DFT results

formula  space group  system  method  cell volume per atom [Å³ per atom]
KLi2Sb  R3m, rhombohedral  -  BLYP  32.1
ordered Cd0.25Hg0.75Se  R3m, rhombohedral  pressurized to 0.5 GPa  GAM  32.0
AuBiF6  Fm-3m, cubic  -  HSE06  20.2
Mo4N3  I4/mmm, tetragonal  -  PBEsol  10.7
Al3VZr2  R-3m, rhombohedral  -  HSE06  17.8
Al2As3B3Sb2  Imm2, orthorhombic  pressurized to 16 GPa  mBEEF  16.5
Hg2SnGeP4  I-4  -  PET-OMat-S (machine-learned potential)  24.8
BaCaHf2O6  Imm2, orthorhombic  -  PBEsol  13.6
Co2CuTi3  P4/mmm, tetragonal  (001) plane strained biaxially by -3%  r2SCAN  13.3
NS3Y4  Cmmm, orthorhombic  -  LDA  18.5
SnGe5C2  R3m  -1.5% biaxial strain in the (0001) plane  r2SCAN  18.3
Ga2InN2Sb  Imm2, orthorhombic  -  PBEsol  18.4
GeSc4Si3Ti4  I4mm, tetragonal  -  r2SCAN+SOC  18.2
PbSn4Se5  R-3m  -  BEEF-vdW  29.2
N2OZr2  I4/mmm, tetragonal  -  r2SCAN+D3(BJ)-ATM  17.7
GaN6Sc2Zr3  C2/m, monoclinic  -  vdW-DF3-opt2  11.5